[WC] tantalum tungsten molybdenum nitride (Ta₃WMo₂N₄) (P4mm): near-Fermi-level density of states (DOS, window half-width ≈ 0.4 eV) = 0.330 states/eV per atom
[TM] Mn₃Al₁₀ intermetallic (P6₃/mmc), rhenium replacing manganese, 1/6 substitution: near-Fermi-level density of states (DOS, window half-width ≈ 0.4 eV) = 0.440 states/eV per atom, degree of spin polarisation around EF = 3.69 %, net spin magnetic moment per cell = 7.099 μB, largest single-site spin moment (m_max) = 1.700 μB
[PET-MAD-S 1.6+D3(BJ) (machine-learned potential)] calcium cadmium iodide (Ca₂CdI₆) (C2/m), free-standing 2D crystal, 1 ML: energy of cleavage = 0.19 J/m2
[r²SCAN+SOC] WCuAl intermetallic (P3₁12), (0001) facet, slab thickness = 6.4 Å: work function = 4.57 eV
[HSE12s] Pd₂AuCu₃ intermetallic (P4/mmm): calculated band gap = 0.00 eV
[vdW-DF3-opt1] Rh₅NiIn₆ intermetallic (P2/m): near-Fermi-level density of states (DOS, window half-width ≈ 0.4 eV) = 0.438 states/eV per atom
[HISS] potassium iridium fluoride (KIrF₆) (R-3m): net magnetic moment μ = 0.25 μ_B/atom
[revTPSS] (010) Pb₆Se₅Te surface (C2/m), slab thickness = 19.6 Å: valence band maximum below the vacuum level = 4.49 eV
[mBEEF] sodium thorium fluoride (Na₂ThF₆) (P-31m), neutral native sodium interstitial, 27-atom supercell, elemental reference states (remark: doubtful: it includes the strain energy of another functional's geometry): E_f = 1.22 eV
[r2SCAN] (001) α-O₄Sr₂V surface (I4/mmm), slab thickness = 12.6 Å: mean nearest-neighbor separation = 2.115 Å, film thickness (nucleus to nucleus) = 10.31 Å, shortest interatomic distance = 1.901 Å
[r2SCAN] Ca₂Zn₄In₃Ga intermetallic (P-4m2), neutral calcium-on-indium antisite defect (5-fold site), 30-atom supercell, elemental reference states (remark: doubtful: a reported test of magnetic order or of stability may not show what is said of it): E_f = 0.64 eV
[PET-OMat-S+D3(BJ) (machine-learned potential)] zirconium tungsten oxide (ZrW₂O₈) (P-3m1) (remark: doubtful: the cell is unstable against strain in DFT): arithmetic mean of the Voigt and Reuss shear moduli = 7.47 GPa, VRH-averaged elastic modulus E = 21.03 GPa, single-crystal elastic constant C11 = 96.44 GPa, single-crystal elastic constant C12 = 64.92 GPa, single-crystal elastic constant C13 = 25.27 GPa, single-crystal elastic constant C33 = 25.61 GPa
[PBEsol] calcium tungsten nitride (Ca₂W₂N₅) (C2/m): enthalpy of formation = -0.86 eV atom⁻¹
[HSE06+D3(BJ)] HfSe₂SnTe₂ (P-3m1), vanadium replacing hafnium, 1/4 substitution: largest single-site spin moment (m_max) = 1.912 μB
[GAM] kesterite Cu₂GeS₄Zn (I-4), cadmium replacing copper (site 1 of 2), 1/8 substitution: ΔE_sub = 0.77 eV
[r2SCAN] HfN, (11-20) film, about 8 Å thick: work function = 3.71 eV
[r2SCAN] sodium indium chloride (Na₃InCl₆) (R3), mercury replacing sodium (site 3 of 3), 1/9 substitution: ΔE_sub = 3.96 eV
[MS1] calcium palladium phosphide (CaPd₂P₂) (P2/m), neutral phosphorus-on-palladium antisite defect (site 2 of 2), 30-atom supercell, elemental reference states (remark: doubtful: it includes the strain energy of another functional's geometry): E_f = 2.59 eV
[r2SCAN] iron fluoride (FeF₂), (001) thin film, thickness ≈ 10 Å, Br substituted for the outermost F: electron affinity (EA) = 4.49 eV
[TM] Ag₃AuCa₂Ge₂S₄Se₄ (P2): hole effective mass mh* harmonically averaged over directions = 0.551 m0
[r2SCAN] Ga₄NbO₁₆P₂V (I-4): formation energy referenced to the P-4 phases of Ga₂VPO₈ and Ga₂NbPO₈ = -0.116 meV per atom
[r²SCAN+D3(BJ)] HfNb2Te6 (C2/m), sheet, 2 layers: mean nearest-neighbor separation = 2.801 Å, height difference Δz between the highest and lowest atoms = 10.53 Å, average interlayer spacing = 6.787 Å
[HSE06] MgZr6Sn (P-6m2), neutral Zr vacancy (site 2 of 2), 24-atom cell: near-Fermi-level density of states (DOS, window half-width ≈ 0.4 eV) = 0.679 states/eV per atom
[HSE06+BSE] magnesium carbide (MgC₂) (P4₂/mnm), (110) facet, slab thickness = 5.5 Å: binding energy E_bind of the lowest momentum-direct exciton = 1.773 eV, lowest dipole-allowed exciton energy = 3.208 eV
[PBEsol] Au₆AgIn₃ intermetallic (P2₁/m), (100) facet, slab thickness = 8.2 Å: surface energy γ = 0.73 J/m2
[r2SCAN] pyrite N₂Pt, manganese replacing platinum, x_Mn = 25%: net spin magnetic moment per cell = 3 μB, largest single-site spin moment (m_max) = 3.083 μB
[PBEsol] NpCo₂ intermetallic (Fd-3m), gold replacing cobalt, 1/16 substitution: near-Fermi-level density of states (DOS, window half-width ≈ 0.4 eV) = 2.088 states/eV per atom, largest single-site spin moment (m_max) = 2.552 μB
[PBEsol] TiAuZn2 (F-43m), (110) surface, 4.4 Å film: work function = 4.47 eV
[r2SCAN] SrHfCu4Al2 (P-6m2): near-Fermi-level density of states (DOS, window half-width ≈ 0.4 eV) = 0.442 states/eV per atom
[r2SCAN] ScGaAl2N4 (Cmmm), neutral Sc vacancy, 32-atom cell: calculated widest gap in the density of states around EF = 2.253 eV, calculated HOMO-LUMO energy gap ΔEHL = 0.000 eV
[HSE06] FeIrCo4 (Pmmm), (110) surface, 6.2 Å film (remark: not the ground state; doubtful): work function = 5.02 eV
[vdW-DF2] CoNiCuAl₂ intermetallic (P3m1), (11-20) facet, slab thickness = 3.9 Å: work function = 4.31 eV